Computed values

We ran r2SCAN with HSE06 band edges on Li on the Zn site (Li_Zn) in orthorhombic Y2ZnS4 in Pnma (under the most favorable growth conditions for the defect) (remark: further charges may be stable) and found that its defect formation energy of the +1 charge state for E_F at the valence band edge is 1.34 eV, its defect formation energy of the 0 charge state for E_F at the valence band edge is 1.23 eV and its defect formation energy of the -1 charge state for E_F at the valence band edge is 1.67 eV.

When C on the O site (C_O) in tetragonal CaAu2O4 in I41/a is calculated with r2SCAN with HSE06 band edges, the number of unpaired spins in charge state +1 is 1, the number of unpaired spins in charge state 0 is 0.00, the number of unpaired spins in charge state -1 is 1 and the number of unpaired spins in charge state -2 is 0.00.